gaseous MgCp(vinyl) | PBE0-D3(BJ) | shortest Mg-C distance (centre to ligand) 2.067 Å | longest Mg-C distance (centre to ligand) 2.318 Å | intrinsic atomic orbital charge on the central Mg 1.57 e | Bader charge on the central Mg 1.64 e
gaseous MgCp2(C2H4) | PBE0-D3(BJ) | shortest Mg-C distance (centre to ligand) 2.322 Å | longest Mg-C distance (centre to ligand) 4.429 Å | intrinsic atomic orbital charge on the central Mg 1.79 e | Bader charge on the central Mg 1.71 e
gaseous MgCp2(SMe2) | PBE0-D3(BJ) | shortest Mg-C distance (centre to ligand) 2.389 Å | longest Mg-C distance (centre to ligand) 2.396 Å | Mg-S distance (centre to ligand) 2.751 Å | intrinsic atomic orbital charge on the central Mg 1.73 e | Bader charge on the central Mg 1.72 e
gaseous [Mg(vinyl)2]2 | PBE0-D3(BJ) | shortest Mg-C distance (centre to ligand) 2.072 Å | longest Mg-C distance (centre to ligand) 2.312 Å | intrinsic atomic orbital charge on the central Mg 1.46 e | Bader charge on the central Mg 1.63 e | distance between the two central atoms 2.883 Å